cubic YB₆ (110) surface (Pm3̄m, cubic), 8.6 Å slab by DFT (PBEsol) -> workfunction 5.28 eV [lab value: YB6 (Pm-3m): work function = 2.22 eV (Richardson work function, thermionic emission)]
La3Pd (Pnma), (100) surface, 3.6 Å film by rev-vdW-DF2 -> workfunction 3.05 eV
CaLaZnIn, (110) film, about 8 Å thick, with Eu for the outermost Ca by DFT (r2SCAN) -> workfunction 3.28 eV
Ta4GaGeC2 (P-6m2), (11-20) surface, 4.7 Å film by DFT (r2SCAN) (remark: doubtful: the k-mesh, or the interpolation on it, may be too coarse) -> workfunction 4.03 eV
hexagonal ordered ScTe₀.₅Se₀.₅ (112̄0) surface (P6̄m2, hexagonal), 7.7 Å slab by hybrid DFT (HSE06) -> workfunction 3.26 eV
tetragonal RhAl₈ (100) surface (I4/mmm, tetragonal), 4.2 Å slab by hybrid DFT (HSE06) (remark: doubtful) -> workfunction 4.30 eV
orthorhombic CoGa₂ (010) surface (Fddd, orthorhombic), 4.3 Å slab by hybrid DFT (HSE06) -> workfunction 4.52 eV
AgBrCl, sheet by optB88-vdW (remark: doubtful) -> workfunction 6.27 eV